Simulation summary

formula; symmetry; system; theory; remark; result
monoclinic Cu2Al2SeTe3; Cm, no. 8; -; DFT-r2SCAN; -; "density 5.141 g/cc; average nearest-neighbor distance 2.494 angstrom; cell length a 11.79 angstrom; b-axis lattice constant 8.411 angstrom; c 8.379 angstrom; ∠(a, c) of the conventional cell 90.35 °"
orthorhombic Ge2Si; Pmm2, no. 25; neutral Si-on-Ge antisite (Si_Ge) (site 8 of 8), 48-atom supercell, Si-rich conditions; DFT-r2SCAN; -; formation energy 0.03 eV
trigonal Au3In4Bi3(11-20) slab; P3m1, no. 156; t_film = 4.4 Å; DFT-r2SCAN; -; "average nearest-neighbor distance 2.836 angstrom; height difference between the highest and lowest nuclei in the film 4.295 angstrom; smallest interatomic separation 2.765 angstrom"
trigonal PdPtSb2(10-10) slab; P-3m1, no. 164; t_film = 14.3 Å; DFT-HSE06; -; calculated band-gap energy 0.00 eV
cubic Hf2MnIr; Fm-3m, no. 225; -; AM05; doubtful; DOS near E_F (about ±0.4 eV) 0.396 states/eV per atom
rhombohedral AuCoS2(10-10) slab; R-3m, no. 166; t_film = 5.7 Å; DFT-r2SCAN; doubtful: it includes the strain energy of another functional's geometry; surface energy σ 1.12 J m⁻²
tetragonal In4PAs2Sb; P-42m, no. 111; neutral P-site vacancy (V_P), 32 atoms per supercell; DFT-r2SCAN; -; "average displacement of first-nearest-neighbor atoms away from the defect site -0.268 angstrom; largest displacement of a host atom 0.538 angstrom"
monoclinic Mg2Zn5O7; C2/m, no. 12; Al substitutional on Zn (Al_Zn) (site 1 of 3), on 1 of 15 sublattice sites; DFT (LDA); doubtful: it includes the strain energy of another functional's geometry; energy of substitution -2.13 eV
orthorhombic BaCu3InS4; Ama2, no. 40; Zn substitutional on In (Zn_In), on 1 of 4 sublattice sites; DFT-r2SCAN; -; "cell length a 10.45 angstrom; b-axis lattice constant 10.77 angstrom; c 6.648 angstrom; mean dopant-site bond length (CN = 4) 2.371 angstrom; per-atom volume change ΔV/V_0 -1.448 %"
monoclinic Fe2Nb2O7(010) slab; C2/m, no. 12; t_film = 8.1 Å; DFT-r2SCAN; -; maximum local spin moment 3.474 μB
hexagonal BaAu5; P6/mmm, no. 191; -; optPBE-vdW; doubtful: it includes the strain energy of another functional's geometry; formation energy from the elements -0.37 eV atom⁻¹
Sr2FeNiO6; Fm-3m; neutral Fe vacancy, 40-atom cell, from the pure elements; r²SCAN+rVV10; doubtful: it includes the strain energy of another functional's geometry; formation energy 8.39 eV